{"compound": "Na3BO3", "space_group": "P21/c", "method": "r²SCAN", "density [g/cm³]": 2.54, "E_compound − E_competing phases [meV per atom]": -73, "E_coh [eV per atom]": 4.70}